At the optB88-vdW//rev-vdW-DF2 level, a (0001)-oriented TaSi₂ surface (#181) (remark: not checked against measurements) shows a surface formation energy of 2.39 J m-2.
According to transition-state theory on r2SCAN+rVV10 (no better than guessing on published processes), the initial uptake of RuO4 after the inhibitor 1,3-dimethylimidazol-2-ylidene (100 Pa; a full layer wherever it stays) on clean (0001) surface of ruthenium in comparison with amorphous SiO₂ bearing 4.1 OH per square nanometer (precursor at 10 Pa) (remark: this method missed its lab check on sticking probabilities; first steps on ideal surfaces, not a film's selectivity; one patch of a glass that a learned potential made; the limits are for a further step that takes 1 s or no time; the slab has a lower form; this approach missed its lab check on selectivity; uptake on Ru(0001) may be too high; uptake on SiO2 may be too high) has a lower limit of log10 of the uptake-rate ratio Ru(0001)/SiO₂ at 350 °C of 9.1 and an upper limit of the log10 uptake-rate ratio Ru(0001)/SiO₂ at 350 °C of 21.1.
According to PBEsol on rescaled r2SCAN geometries, migration of the boron interstitial in AlRh (#221) (remark: not checked against measurements) has a 3D migration energy barrier Em without zero-point correction of 0.58 eV and a 3D diffusion barrier with r2SCAN zero-point correction of 0.55 eV.
At the ωB97M-V//ωB97X-D3(BJ) level, the gas-phase reaction MoO2Br2 + cyclo[OSiH2OSiH2] → MoO2(OSiH2OSiH2Br)Br (second reactant: a molecular model of a siloxane ring of two Si; surface modeled: silica) (remark: not checked against measurements) shows an enthalpy of the singlet transition state relative to the separated reactants at 298 K of -6.6 kJ/mol.
According to DFT (LDA), P21/c ZrO₂ doped with 6.25% Ge on cation sites, the dopants filling adjacent cation planes in turn perpendicular to the b axis of the polar phase (stress-free, Zr30Ge2O64 cell) (remark: not checked against measurements) has an energy difference from the polar Pca2_1 phase, E − E(Pca2_1) of -32.9 meV per formula unit.
According to ωB97M-V//ωB97X-D3(BJ), gaseous Sr(OH) (name: hydroxostrontium) has a Sr 5s contribution to the orbital from which the electron is removed in vertical ionisation of 88 %, a fraction of the orbital vacated by vertical ionization not spanned by the occupied free-atom shells of 11 % and a root-mean-square radius of the orbital emptied on vertical ionisation of 2.5 Å.
According to r2SCAN+rVV10//rev-vdW-DF2, CH3NH2 adsorbed on Si-terminated ZrSi2(021) (axes c < a < b) (remark: the same calculation in rev-vdW-DF2 missed its lab check) has an adsorption energy, with more negative values meaning stronger binding of -1.13 eV and a ΔEf (vs. CH₄(g), NH₃(g), H₂(g)) of 0.01 eV.
According to harmonic transition-state theory on r2SCAN+rVV10//rev-vdW-DF2, C₂H₅(ads) → CH₃(ads) + CH₂(ads) on Ru(101̄1) (remark: the same calculation in rev-vdW-DF2 missed its lab check on barriers) has a log10(kf/s⁻¹) at 200 °C of 3.3, a log10(kf/s⁻¹) at 300 °C of 5.1, a log10(kf/s⁻¹) at 400 °C of 6.3 and a common logarithm of the rate constant of the back reaction in s⁻¹ per site, at 300 °C and unit coverages of -1.7.
According to CCSD(T)//ωB97X-D3(BJ), the gas-phase dissociative electron attachment e⁻ + BH(OH) → B(OH) + H⁻ (remark: not checked against measurements) has a 0 K thermochemical threshold energy of 1.54 eV.
At the r2SCAN+rVV10 level, Pd_3 supported on hydroxylated α-Al₂O₃ (0001) with 15.3 bridging OH/nm² (unreacted with the surface) (remark: this method missed its lab check; the flat form isn't level) shows an energy of the heaped or upright form less the flat-lying form of -0.13 eV.
According to r2SCAN+rVV10, m-ZrO₂(1̄11), clean before modification, with 1.5 O nm⁻² converted to 2 Br each (1.33 nm² cell) (remark: from a provisional projection) has an avg. ICOHP (Zr–O back bonds, intact), before modification, surface Zr binding 1 added Br of -3.97 eV and a back-bond strength as mean ICOHP after modification, intact Zr–O bonds of surface Zr bonded to 1 added Br of -4.04 eV.
According to r2SCAN+rVV10, a short-circuited Al(111)/wurtzite Al₀.₆₇Sc₀.₃₃N(0001)/Al(111) capacitor (8 cation planes thick, ordered alloy with zigzag chains of the rarer cation, fcc Al strained to fit the film, abrupt single-domain model, with 1 N removed and 1 O added for each outermost cation at its top interface, polarized toward the top interface) (remark: not checked against measurements; an electrode reconstructed; an electrode reconstructed in the reference capacitor; includes any change in the interface's reconstruction) has an energy change from the stoichiometric interface (relative to N2 and O2 at 0 K, uncorrected) of -2.20 eV per N replaced.
According to PBEsol on r2SCAN+rVV10 geometries, a free-standing HfO₂ slab (parent phase: tetragonal P42/nmc, orientation: (101), cation layers: 6) (indexed on a 3.6 × 3.6 × 5.2 Å cell, bare, doped with 1 Ca for Hf and 1 O vacancy per 45 Å² cell, dopants in the outermost cation layer) (remark: the same calculation in r2SCAN+rVV10 missed its lab check; includes the doped film's leaving its phase; the doped film is only metastable with the dopants in the middle) has a segregation energy from the film's middle (negative if favorable) of -2.180 eV per Ca.
According to HSE06 ΔSCF on r2SCAN+rVV10 geometries, a C atom (in C2H5; bonded to 2 H and C, and to Si of the surface) of reacted C2H4 (turned into C2H5 (with H from the slab, on Si)) on hydrogen-passivated Si(100)-2×1 surface with a single H on every dimer atom (coverage 0.85 per nm²) (remark: not checked against measurements; other products may be lower) has a C 1s BE shift (reference: C attached to C and 2 H in C₂H₄ vapor) of -2.07 eV.
According to DFT (r2SCAN), a Zn atom (bonded to 4 O; 2.78 Å from the defect) at interstitial H (charge -1; as a hydroxyl; nearest metals Ga at 2.3 Å, In at 2.4 Å, Zn at 2.7 Å, In at 2.7 Å and Zn at 2.8 Å) in amorphous indium gallium zinc oxide with an atomic ratio of In:Ga:Zn = 2:1:2 (remark: such values missed their lab check; a learned potential made the glass; it may ionize in a larger cell; metals trap two of the electrons, and in HSE06 such forms are almost never as stable as charge +1) has a C_Q (e²qQ/h) of ⁶⁷Zn of -15.4 MHz and a ηQ of 0.24.
At the dielectric-dependent range-separated hybrid r2SCAN level, P_Se in free-standing monolayer 1T-ZrSe₂ (remark: depends on the cell's size; a charge is only barely stable; such values missed their lab check) shows a (2+/1+) double donor level above the valence band of 0.06 eV, a (2+/1+) double donor level below the conduction band of 1.76 eV and a (+2/+1) charge transition level relative to the vacuum level of -6.43 eV.